Calculated properties

nitrogen substituting for oxygen in amorphous indium gallium zinc oxide (In:Ga:Zn = 5:1:3), O site, original bond lengths 1.88 Å (Ga) and 2.16, 2.18, 2.23 Å (In) by DD-PBE0 (remark: a learned potential made the glass; not checked against measurements, and a related check on crystals missed; one site in one model) -> reaction energy for filling the oxygen vacancy with ½N2 (charge state 0 → -1, Fermi level at the CBM, negative if favorable) 0.95 eV, reaction energy for filling the oxygen vacancy with ½N2 (charge state +2 → -1, Fermi level at the CBM, negative if favorable) 1.16 eV
nitrogen substituting for oxygen in amorphous indium gallium zinc oxide (In:Ga:Zn = 2:3:1), former O site (originally 2 × Ga at 1.88/2.02 Å, 1 × Zn at 2.12 Å, 1 × In at 2.22 Å) by HISS (remark: a learned potential made the glass; not checked against measurements, and a related check on crystals missed; one site in one model) -> reaction energy for filling the oxygen vacancy with ½N2 (charge state 0 → -1, Fermi level at the CBM, negative if favorable) -1.12 eV, reaction energy for filling the oxygen vacancy with ½N2 (charge state +2 → -1, Fermi level at the CBM, negative if favorable) -1.14 eV
amorphous indium gallium oxide (3:1 In:Ga) with one O replaced by N, O site originally coordinated by two Ga at 1.84 and 1.98 Å and two In at 2.24 and 2.43 Å by HSE06 (relaxed in HSE06) (remark: a learned potential made the glass; not checked against measurements, and a related check on crystals missed; one site in one model) -> reaction energy for filling the oxygen vacancy with ½N2 (charge state +2 → -1, Fermi level at the CBM, negative if favorable) 1.27 eV
nitrogen substituting for oxygen in amorphous indium gallium zinc oxide (In:Ga:Zn = 1:2:1), at the oxygen site bound to gallium at 1.85 and 1.86 Å and to indium at 2.22 Å before defect formation by HISS (remark: a learned potential made the glass; not checked against measurements, and a related check on crystals missed; one site in one model; includes a lasting rearrangement of the glass) -> reaction energy for filling the oxygen vacancy with ½N2 (charge state 0 → -1, Fermi level at the CBM, negative if favorable) -1.01 eV, reaction energy for filling the oxygen vacancy with ½N2 (charge state +2 → -1, Fermi level at the CBM, negative if favorable) -1.00 eV
F on O's site in amorphous In-Ga oxide (In:Ga = 1:1), at an O site originally bonded to Ga at 1.84 Å, Ga at 1.85 Å, In at 2.18 Å by HISS (remark: a learned potential made the glass; not checked against measurements; one site in one model) -> reaction energy for filling the oxygen vacancy with ½F2 (charge state 0 → +1, Fermi level at the CBM, negative if favorable) -4.31 eV, reaction energy for filling the oxygen vacancy with ½F2 (charge state +2 → +1, Fermi level at the CBM, negative if favorable) -5.78 eV
Cl on O's site in amorphous InGaZnO4, mean over sites by HISS (remark: a learned potential made the glass; not checked against measurements) -> reaction energy for filling the oxygen vacancy with ½Cl2 (charge state 0 → +1, Fermi level at the CBM, negative if favorable) -1.75 eV, reaction energy for filling the oxygen vacancy with ½Cl2 (charge state +2 → +1, Fermi level at the CBM, negative if favorable) -2.48 eV
amorphous indium zinc oxide (5:1 In:Zn) with one O replaced by Cl, average over sites by r2SCAN meta-GGA (remark: a learned potential made the glass; not checked against measurements; the sites that gave a value needn't be typical) -> reaction energy for filling the oxygen vacancy with ½Cl2 (charge state +2 → +1, Fermi level at the CBM, negative if favorable) -1.49 eV, reaction energy for filling the oxygen vacancy with ½Cl2 (charge state 0 → +1, Fermi level at the CBM, negative if favorable) -3.09 eV
N on O's site in amorphous Ga-Zn oxide (Ga:Zn = 1:5), at an O site originally bonded to Ga at 1.82 Å, Ga at 1.84 Å, Zn at 1.98 Å by HSE06 (relaxed in HSE06) (remark: a learned potential made the glass; not checked against measurements, and a related check on crystals missed; one site in one model) -> reaction energy for filling the oxygen vacancy with ½N2 (charge state 0 → -1, Fermi level at the CBM, negative if favorable) -0.42 eV, reaction energy for filling the oxygen vacancy with ½N2 (charge state +2 → -1, Fermi level at the CBM, negative if favorable) -0.72 eV